* amorphous indium gallium zinc oxide with an atomic ratio of In:Ga:Zn = 1:3:6, O atom (bonded to 2 Ga and 1 Zn; 3.10 Å from the defect) at an O vacancy holding one H (charge -1; as H on metal; the missing O was bonded to 1 Ga and 3 Zn; nearest metals Zn at 1.5 Å, Ga at 1.7 Å, Zn at 2.0 Å, Zn at 2.3 Å and Ga at 3.4 Å): r²SCAN (remark: such values missed their lab check; a learned potential made the glass; metals trap two of the electrons, and in HSE06 such forms are almost never as stable as charge +1; the sign means little, as η is near 1) ¹⁷O quadrupole coupling constant (C_Q) 4.43 MHz, quadrupolar asymmetry parameter η_Q 0.97
* Si–O bond cleavage in the zirconium silicate cluster model SiF₃–OZr(OH)₃ by F⁻ in aqueous solution, 3 added explicit waters, c(etchant) = 1 mol/L, along the associative path: ωB97M-V/SMD//B3LYP-D4 (remark: this method missed its lab check; the change with temperature is unreliable; the metal has fewer neighbors than in many solids, so may react far more easily than its film; the metal may hold too few waters; forms with a further bridge, which can be much lower, were left out) Gibbs free energy barrier at 80 °C (largest rise from the reactants or any preceding minimum) 38.8 kJ mol⁻¹, log10 of the pseudo-first-order Eyring rate constant per bond in s⁻¹ at 80 °C and 1 mol/L etchant 7.1
* reaction Co(tmeda)Cl2* → Co(tmeda)Cl* + Cl* on Co/Si-terminated CoSi(100) precovered with 2.6 N(CH3)2 per nm², 1.56 nm² cell, tmeda: tetramethylethylenediamine: RPBE//rev-vdW-DF2 (remark: an adsorbed state may be short-lived; no saddle was found on the path; the reactant is unbound in this method, so this means little; the top lies below the separated reactants or products) E_max(proposed path) − E(adsorbed reactant) -0.59 eV
* amorphous In-Ga-Zn oxide (In:Ga:Zn = 2:1:3), In atom (with a share of the trapped electrons; neighbours O at 2.06, 2.19, 2.30 and 2.64 Å; nearest metal In at 2.73 Å; 1.56 Å from the defect) at an O vacancy with one H 2.2 Å away (charge -1; as H on metal; the missing O was bonded to 1 Ga and 2 Zn; the metals nearest to the vacant site are In at 1.6 Å, In at 1.8 Å, Ga at 2.5 Å, Zn at 2.6 Å and Zn at 3.2 Å): LAK on r2SCAN geometries (remark: such values missed their lab check, which had only other elements; a learned potential made the glass; the structure isn't a minimum in HSE06; metals trap two of the electrons, and in HSE06 such forms are almost never as stable as charge +1; includes a lasting rearrangement of the glass) ¹¹⁵In quadrupole coupling C_Q (eQV_zz/h) 339 MHz, quadrupolar asymmetry parameter η_Q 0.89